Simulation summary

fcc Ir(111) slab with one Ru adsorbate atom per surface supercell (102 Å² surface cell) was studied in r²SCAN, where its mean Ir–Ru bond distance across the interface between added atoms and substrate equals 2.39 Å.